| Crystal | Case | Theory | Remark | Result |
|---|---|---|---|---|
| inward migration of S at the Si-terminated h-MoSi2(10-11) surface | θ_S = 1.4 atoms/nm², lowest surface minimum → lowest subsurface minimum ≤ 2.15 Å deep | r2SCAN+rVV10 on rescaled rev-vdW-DF2 geometries | not checked against measurements; the saddle leads to a state with a displaced host atom | overall activation energy (no ZPE) 5.69 eV |
| a-HfO2 with 6.7 F/nm² | ligand transfer F* + Al(C2H5)3 → C2H5* + AlF(C2H5)2, which hands C2H5 to a top Hf atom (originally bonded to 5 F and 1 O), surface area of 1.19 nm² per cell | RPBE//r2SCAN+rVV10 | r2SCAN+rVV10 missed its lab check on barriers; a higher saddle may lie on the way; a lower path may exist; a more strongly bound state lies off this path; one patch of a glass that a learned potential made; the barrier may be largely the molecule's release from another site; the surface is metastable, as it has a lower form | effective activation energy E_a,eff (largest uphill climb from any state to a later one, desorption included) 1.05 eV |
| F out-diffusion at the Mo(100) surface | 1.3 fluorine atoms per square nanometer, reaching the best surface site from the best buried site no deeper than 2.15 Å | BEEF-vdW on rescaled rev-vdW-DF2 geometries | not checked against measurements | overall activation energy (no ZPE) 0.24 eV |
| diffusion of subsurface N toward the Ni/Si-terminated NiSi(010) surface | axes b < a < c, weakest-bound atom of a 10.4 N atoms/nm² adlayer (6 per cell), rest left on the surface, from its most stable site within 2.15 Å below the surface to its most stable surface site | RPBE on rescaled rev-vdW-DF2 geometries | not checked against measurements; a host atom moved far off its site; metastable, as a structure with a displaced host atom lies lower; a lower route may have been missed; a lower minimum on the inner side makes the barrier from there higher; the saddle leads to a state with a displaced host atom | overall activation energy (no ZPE) 0.57 eV |
| H diffusion into the stepped Rh(211) surface | 7 H adatoms per cell (9.9 per nm²), the least tightly bound one going from its lowest-energy adsorbed state to its lowest-energy absorbed state up to 2.15 Å deep, the rest staying on the surface | BEEF-vdW on rescaled rev-vdW-DF2 geometries | not checked against measurements; the saddle leads to a state with another adatom moved | overall activation energy (no ZPE) 0.69 eV |
| W(110) with its terrace covered by 0.9 F per nm² | etch step *WOF2 + *F → WOF3(g) (the W is an adatom, and takes F from the terrace), surface area of 1.13 nm² per cell | r2SCAN+rVV10 | not checked against measurements; the open-shell product is less sure; the saddle may be that of another motion | effective activation energy E_a,eff (largest uphill climb from any state to a later one, desorption included) 4.90 eV |
| outward diffusion of N at the Al-terminated Al3Ti(110) surface | 1.4 N atoms/nm², from its most stable site up to 2.15 Å deep to that on the surface | BEEF-vdW on rescaled rev-vdW-DF2 geometries | not checked against measurements | overall activation energy (no ZPE) 0.97 eV |
| (100) facet of HfF4 | ligand transfer F* + BBr3 → Br* + BFBr2, which hands Br to a top Hf atom (originally bonded to 6 F), surface area of 1.52 nm² per cell | HSE06-D3(BJ)//r2SCAN+rVV10 | r2SCAN+rVV10 missed its lab check on barriers; a lower path may exist; a more strongly bound state lies off this path | effective activation energy E_a,eff (largest uphill climb from any state to a later one, desorption included) 0.31 eV |
| AlN(10-10), with one NH2 on each top Al and one H on each top N | reaction N-H* + N-Hf(NH2)3* → (N)2Hf(NH2)2* + NH3 (condensation; following N-H* + HfCl4 → N-HfCl3* + HCl and then N-HfCl3* + NH3 → N-HfCl2(NH2)* + HCl and then N-HfCl2(NH2)* + NH3 → N-HfCl(NH2)2* + HCl and then N-HfCl(NH2)2* + NH3 → N-Hf(NH2)3* + HCl; the grafted Hf is bonded to one NH and one NH2 of the surface), 0.93 nm² cell | HSE06-D3(BJ)//r2SCAN+rVV10 | not checked against measurements; the path ends above the lowest product, and the step's own rise may be far lower | maximum uphill energy along the full pathway through desorption, from any state to any later one 1.45 eV |
| bixbyite-structure Y2O3(111) fluorinated to 3.1 F per nm² | ligand transfer F* + Al(CH3)3 → CH3* + AlF(CH3)2, which hands CH3 to a top Y atom (originally bonded to 3 O and 3 F), surface area of 1.94 nm² per cell | ωB97M-V//r2SCAN+rVV10 | r2SCAN+rVV10 missed its lab check on barriers; a higher saddle may lie on the way; a lower path may exist; the barrier may be largely the molecule's release from another site; the reagent may bind far more strongly at the surface's O; the saddle may be that of another motion | effective activation energy E_a,eff (largest uphill climb from any state to a later one, desorption included) 2.92 eV |
| five-coordinate site of ScF3(100) | ligand transfer F* + HI → I* + HF, which hands I to a top Sc atom (originally bonded to 5 F), surface area of 1.62 nm² per cell | r2SCAN+rVV10 | this method missed its lab check on barriers; a barrierless path may exist; a higher saddle may lie on the way; a more strongly bound state lies off this path; the saddle covers only a later part of the step; the saddle may be that of another motion | effective activation energy E_a,eff (largest uphill climb from any state to a later one, desorption included) 0.89 eV |
| Ta(110) with its terrace covered by 0.8 Br per nm² | etch step *Ta + *Br → TaBr(g) (the Ta is an adatom, and takes Br from the terrace), surface area of 1.23 nm² per cell | r2SCAN+rVV10 | not checked against measurements; a higher saddle may lie on the way; the open-shell product is less sure | effective activation energy E_a,eff (largest uphill climb from any state to a later one, desorption included) 7.32 eV |